r2SCAN+rVV10 with HSE06 band edges gives a Mg-for-Y substitution in LiCaYBr₆ in P3̄1c, No. 163 (remark: further charges may be stable) a unpaired electrons (charge 0) of 1 and a unpaired electrons (charge -1) of 0.00.
HSE06 gives a Ga-for-Sn substitution in α-tin monoxide a net spin moment (charge +1) of 0 μB, a net spin moment (charge 0) of 1 μB and a net spin moment (charge -1) of 0 μB.
HSE06 predicts that Ti on Pb's site in tetragonal PbTiO3 in P4mm (remark: further charges may be stable) has a zero phonon line (electron capture at charge +2) of 1.60 eV, a relaxation energy (electron capture at charge +2) of 0.91 eV, a mean phonon energy (electron capture at charge +2) of 80 meV, a lower bound on the Huang Rhys factor (electron capture at charge +2) of 11.3, a classical barrier to nonradiative capture (electron capture at charge +2) of 0.13 eV and an emission peak if radiative (electron capture at charge +2) of 0.70 eV.
r2SCAN with HSE06 band edges predicts that Sb vacancy in Sr2YSbO6 in P21/c (in the growth that favours it most) (remark: further charges may be stable) has a formation energy with Fermi level at valence band top (charge +3) of 3.34 eV, a formation energy with Fermi level at valence band top (charge +2) of 4.28 eV, a formation energy with Fermi level at valence band top (charge +1) of 6.03 eV, a formation energy with Fermi level at valence band top (charge 0) of 7.95 eV, a formation energy with Fermi level at valence band top (charge -1) of 9.87 eV and a formation energy with Fermi level at valence band top (charge -2) of 12.66 eV.